monoclinic Sr2NbN3 (C2/c), silicon dopant on a nitrogen site (SiN) (site 3 of 4), sublattice concentration 1/12; PBEsol; total magnetic moment per cell 1 μ_B; maximum site-projected spin moment 0.242 μ_B
monoclinic CuHg2GaTe2S2 (C2); SevenNet-0 (machine-learned potential); G_VRH 12.33 GPa; polycrystalline Young's modulus (Hill) 33.83 GPa; frequency of the highest optical mode at Γ in the computed cell 276.9 1/cm; ΔH_mix relative to CuHg2GaS4 (I-42m) and CuHg2GaTe4 (I-42m) 19.22 meV atom⁻¹; ν_VRH 0.372; longitudinal wave velocity of the polycrystalline aggregate 3.062 km s⁻¹
tetragonal Ga3Al2As2Sb3(100) surface (I-4m2), thickness t = 8.4 Å; HLE17 (remark: doubtful: the cells may differ in a second way, such as a distortion that only some of them made, so their differences needn't come from the stated change); ionization potential (IP) 5.90 eV
tetragonal BaYCo4P4 (P4/mmm), neutral vacant yttrium site (VY), 40-atom supercell, referenced to the pure elements; SOGGA11 (remark: doubtful: it includes the strain energy of another functional's geometry); formation energy E_f 3.62 eV
hexagonal Ir5Co(10-10) surface (P-62m), thickness t = 4.0 Å; PBEsol (remark: not the ground state; doubtful); magnetic moment per atom 0.53 μB/atom
trigonal Cs3Cl2Br (P-3m1); HISS; theoretical smallest valence-to-conduction band gap at the same k-point 6.178 eV
orthorhombic Zr4TiZn (Cmmm); vdW-DF3-opt1; density of electronic states g(E) within roughly 0.4 eV on either side of the Fermi level 1.347 states/eV per atom
cubic RhCu7 (Fm-3m); vdW-DF-cx; density of electronic states g(E) within roughly 0.4 eV on either side of the Fermi level 0.497 states/eV per atom
hexagonal SrCd6Zn4 (P-6m2); optB86b-vdW; density of electronic states g(E) within roughly 0.4 eV on either side of the Fermi level 0.298 states/eV per atom
ZrTaW2C4 (P21/m), (010) surface, 7.8 Å film; HSE06; theoretical electronic band gap 0.00 eV
Ni8Sn2Sb (Immm), neutral Ni vacancy (10-fold site), 33-atom cell; LDA; density of electronic states g(E) within roughly 0.4 eV on either side of the Fermi level 0.790 states/eV per atom
cubic BaNbO3; PBEsol+DMFT; largest lasting magnetic moment of any d shell in the paramagnetic regime 0.196 μ_B; largest instantaneous d-electron local moment 1.488 μ_B; QP mass enhancement 1.254